DFT results

According to r2SCAN+rVV10 with HSE06 band edges, the tellurium self-interstitial in Sc₂Te₃ (scandium sesquitelluride) in Fddd (in the growth that favours it most) (remark: further charges may be stable) has an energy of defect formation with the Fermi level at the gap centre of 1.89 eV.
At the r2SCAN with HSE06 band edges level, a substitutional zirconium impurity at the aluminum site in α-aluminium oxide (in the growth that favours it most) shows an energy of defect formation with the Fermi level at the gap centre of 1.48 eV.
At the r2SCAN+rVV10 with HSE06 band edges level, a hydrogen interstitial in BaGa₂As₂ (barium gallium arsenide) in P2₁/c (in the growth that favours it most) shows an energy of defect formation with the Fermi level at the gap centre of 1.48 eV.
According to r2SCAN+rVV10 with HSE06 band edges, Ag vacancy in AgCuAl2Te4 in I-42m (in the growth that favours it most) has an energy of defect formation with the Fermi level at the gap centre of -0.27 eV.